First-principles data

| formula | symmetry | system | method | result |
|---|---|---|---|---|
| Ba2Al2Br | P63/mmc | - | r2SCAN+rVV10 | cell volume per atom 34 Å³ per atom |
| SnGe4Te4Se | R3m | - | perturbation theory (r2SCAN) | ε∞ (AMSET input) 34.2 |
| hexagonal InAuPr | P-62m, hexagonal | - | r²SCAN | incompressibility 83 GPa |
| rhombohedral ordered MgSe0.2S0.8 | R-3m, rhombohedral | - | r²SCAN | incompressibility 77 GPa |
| tetragonal BeCd4Te5(210) surface | I-4, tetragonal | - | r2SCAN+rVV10 | surface formation energy 0.4 J/m² |
| monoclinic MoCu2O5(10-1) surface | C2/m, monoclinic | - | r²SCAN | surface formation energy 0.3 J/m² |
| tetragonal In2La2Ca2N(116) surface | I4/mmm, tetragonal | - | r²SCAN | work function φ 2.5 eV |
| triclinic ZrBiO4 | P-1, triclinic | - | r²SCAN | formation energy -2.4 eV atom⁻¹ |
| tetragonal Al4FeSi(100) surface | I4/mcm, tetragonal | no spin | r²SCAN | work function φ 4.3 eV |
| Pr2Th3 | R-3m | - | rev-vdW-DF2 | cell volume per atom 33 Å³ per atom |
| tetragonal Sc2O | I41/amd, tetragonal | - | r2SCAN+rVV10 | cell volume per atom 15 Å³ per atom |
| tetragonal In3CdLi4 | P-4m2, tetragonal | - | r2SCAN+rVV10 | net magnetic moment μ 0.0 μ_B/atom |
| monoclinic Hf8ON2 | C2/m, monoclinic | - | r²SCAN | mean interband contribution to Im ε between 800 and 2500 nm 29.4; volume-normalized absorption cross-section of a small spherical particle in water, averaged over λ = 700–1350 nm 6.1 μm² per μm³; volume-normalized absorption cross-section of a small spherical particle in water, averaged over λ = 400–700 nm 15.6 μm² per μm³ |
| rhombohedral Ag6TlF12 | R-3, rhombohedral | - | r²SCAN | incompressibility 65 GPa |
| cubic Na3SbSe4 | - | - | r²SCAN | high-frequency dielectric constant ε∞ (r2SCAN) 5.45 |
| tetragonal Al2MgSiN4 | I-42m, tetragonal | - | the Bethe-Salpeter equation for an X-ray absorption spectrum (on r2SCAN's bands) | BSE absorption cross-section at the first N K-edge peak 2.66 Mb |